We ran DFT-r2SCAN on Tb5Ga3 [I4/mcm] and found that its density is 8.07 g/cm³, its energy above competing phases is 14 meV/atom and its states at Fermi level is 0.82 per eV per atom. We ran HSE06+D3 on Pb<sub>3</sub>PdO<sub>4</sub> [I4mm, No. 107] and found that its calculated band gap is 1.94 eV.